Computed values

compound	system	method	remark	Hf 4f7/2 binding energy (referenced to the vacuum level of the adsorbate-free surface, calibrated to one measured line) [eV]
clean monoclinic HfO2(-111) surface	surface Hf atom (bonded to 6 O, and to C of the adsorbate; 0.9 Å below the adsorbate-free surface's top heavy atom) beside intact adsorbed AlMe2(OiPr), 0.76 nm⁻² coverage	PBEsol ΔSCF on r2SCAN+rVV10 geometries	its lab check passed, but had no case like this; its calibration, in a metal, may not carry over; less sure for a transition metal in a compound	21.40